the surface step CH3C(CH2)CHC(CH3)CH2O* + O* → CH3C(CH)CHC(CH3)CH2O* + OH* on the (0001) face of ruthenium was studied in harmonic transition-state theory on optB88-vdW//rev-vdW-DF2 (remark: the same calculation in rev-vdW-DF2 missed its lab check on barriers), where its log10(kf/s⁻¹) at 200 °C, per site at unit coverages equals -0.9, its log10(kf/s⁻¹) at 300 °C, per site at unit coverages equals 1.7, its log10(kf/s⁻¹) at 400 °C, per site at unit coverages equals 3.5 and its log10 of the backward rate constant in site⁻¹ s⁻¹ at 300 °C and unit coverages equals 3.1.